Simulation summary

ZrTa2O7 in Cm, #8 was studied in HSEsol, where its calculated smallest direct gap equals 4.64 eV, its calculated band gap in the presence of spin-orbit coupling equals 4.44 eV, its mass per unit volume equals 6.77 g/cm³ and its energy relative to the most stable decomposition products equals 37 meV per atom.
Y2AgAlO5 in P-6m2, #187 was studied in DFT-HSE06, where its calculated energy gap equals 4.2 eV.